DFT results

Within HSE06, a neutral Zn vacancy (site 5 of 5) in Y2NiZn7 (P-4m2) (30-atom cell) is found to have an electronic density of states near the Fermi level (within about 0.4 eV) of 0.474 states/eV per atom.
Within r2SCAN+SOC, MgHf2In3 (Cmmm) is found to have an electronic density of states near the Fermi level (within about 0.4 eV) of 0.350 states/eV per atom.
MoVSe2Te2 (P3m1) was studied in HSE06, where its electronic density of states near the Fermi level (within about 0.4 eV) equals 0.092 states/eV per atom, its near-EF spin polarization equals 71.98 % and its max. atomic spin moment ms equals 1.310 Bohr magnetons.
A Ga atom occupying a Sn lattice site (next to 6 Se) in TaSn2SSe5 (P3m1) (1-in-8 replacement) was studied in optB88-vdW, where its electronic density of states near the Fermi level (within about 0.4 eV) equals 0.310 states/eV per atom.
Within r2SCAN+SOC, an Au atom occupying an Ir lattice site in RuIr2Si2 (P-3m1) (1-in-12 replacement) is found to have an electronic density of states near the Fermi level (within about 0.4 eV) of 0.436 states/eV per atom.
A neutral Te monovacancy (site 1 of 2) in La4InTe3 (I4/mmm) (supercell of 32 atoms) was studied in HSE12s, where its electronic density of states near the Fermi level (within about 0.4 eV) equals 0.433 states/eV per atom.
Within r²SCAN, CaAg2 (C2/c) is found to have an electronic density of states near the Fermi level (within about 0.4 eV) of 0.377 states/eV per atom.
A neutral Pd monovacancy (next to 7 Au, 1 In and 4 Pd) in Pd6Au5In (Immm) (supercell of 36 atoms) was studied in r²SCAN, where its electronic density of states near the Fermi level (within about 0.4 eV) equals 0.407 states/eV per atom.